First-principles data

formula  space group  case  functional  remark  E_surf [J m⁻²]
orthorhombic bismuth oxide Bi2O3(100)  P21212  -  r2SCAN meta-GGA  perhaps lowered by a distortion  0.42
monoclinic GeSiSe3(210)  P21/c  -  r2SCAN+D4  -  0.17
hexagonal strontium vanadium oxide Sr5V3O13(0001)  P-6  -  r2SCAN meta-GGA  may be polar  0.67
tetragonal gallium nitride GaN(100)  P42/mnm  -  r2SCAN meta-GGA  -  1.28
Ta4CN3  P63/mmc  (10-12) surface  DFT (PBEsol)  -  3.00
orthorhombic Ga5As3S3(110)  Pmm2  -  r2SCAN+rVV10  -  0.81
Hf3Ru2Pb2  I4/mmm  (001) surface  r2SCAN meta-GGA  -  0.16
Ac2Pd6Si  R-3m  (0001) surface  r2SCAN meta-GGA  -  0.93
orthorhombic silver scandium hafnium selenide AgScHfSe4(211)  Imma  -  r2SCAN meta-GGA  -  0.55
rhombohedral Sb2Te3(0001)  -  -  r2SCAN+D4  -  0.13
Dy3Rh4Ge13  Pm-3n  (100) surface  r2SCAN meta-GGA  -  1.08
Cs2La3Y3Ge5Se7  P1  (001) surface  r2SCAN meta-GGA  -  0.22